When Ta3Ni4 in I4/mmm is calculated with BEEF-vdW, the density of states within about 0.2 eV of the Fermi energy is 0.525 states/eV per atom.

When rhombohedral nickel telluride (Ni3Te4) in R-3m, no. 166 (under 15 GPa pressure) is calculated with WC, the density of states within about 0.2 eV of the Fermi energy is 0.644 states/eV per atom.

When hexagonal Ta-Pd-Al compound TaPd2Al in P63/mmc, no. 194 is calculated with HSE06, the density of states within about 0.2 eV of the Fermi energy is 0.428 states/eV per atom.

We ran r2SCAN+SOC on tetragonal Fe-Ti-Ga compound FeTi2Ga2 in P4/mbm, no. 127 and found that its density of states within about 0.2 eV of the Fermi energy is 0.584 states/eV per atom, its max. atomic spin moment m_s is 2.680 μB and its max. abs. orbital moment on a single atom is 0.052 μB.

We ran r2SCAN+rVV10 on Ag2SnSbS4 in P2/m and found that its density of states within about 0.2 eV of the Fermi energy is 0.201 states/eV per atom.

We ran HSE06 on tetragonal Mg-Sc-Zn compound Mg2ScZn in I4/mmm, no. 139 and found that its density of states within about 0.2 eV of the Fermi energy is 0.302 states/eV per atom.

We ran LAK on BaPtN in P42/mmc and found that its density of states within about 0.2 eV of the Fermi energy is 0.308 states/eV per atom.

We ran PBEsol on orthorhombic Mo-Nb-Ru-Co compound MoNbRu4Co2 in Pmm2, no. 25 and found that its density of states within about 0.2 eV of the Fermi energy is 0.935 states/eV per atom.

When LuNi4Ga2Al in R-3m (-0.5% biaxial strain in the (10-10) plane) is calculated with HISS+SOC, the density of states within about 0.2 eV of the Fermi energy is 0.341 states/eV per atom.

We ran WC on orthorhombic lithium cobalt nitride (LiCoN) in Pmn21, no. 31 and found that its density of states within about 0.2 eV of the Fermi energy is 0.497 states/eV per atom.

We ran TM on tetragonal ruthenium iron zinc carbide (RuFe2ZnC) in P4/mmm, no. 123 and found that its density of states within about 0.2 eV of the Fermi energy is 0.591 states/eV per atom, its spin polarization near the Fermi level is -64.36 % and its max. atomic spin moment m_s is 1.972 μB.

When Ni2AuAl4 in R-3m (on the lattice of Ni2CuAl4) is calculated with r2SCAN, the density of states within about 0.2 eV of the Fermi energy is 0.432 states/eV per atom.

When orthorhombic Hf-Ga compound Hf2Ga3 in Cmcm, no. 63 (uniaxially strained by +1.5% along [010], zero transverse strain) is calculated with r2SCAN, the density of states within about 0.2 eV of the Fermi energy is 0.325 states/eV per atom.

We ran r2SCAN on monoclinic Co-Pb compound CoPb in C2/m, no. 12 (lattice parameters set to CoSn values) and found that its density of states within about 0.2 eV of the Fermi energy is 0.680 states/eV per atom.

We ran SG4 on Pd2Ge in P4/nmm (+2.4% biaxial strain in the (001) plane) and found that its density of states within about 0.2 eV of the Fermi energy is 0.207 states/eV per atom, its ΔE vs. the undeformed cell is 12.74 meV/atom and its mean biaxial stress (tension positive) is 5.448 GPa.

When rhombohedral palladium selenide (PdSe) in R-3m, no. 166 is calculated with vdW-DF3-opt2, the density of states within about 0.2 eV of the Fermi energy is 0.575 states/eV per atom and the average v_F is 6.427 10⁵ m/s.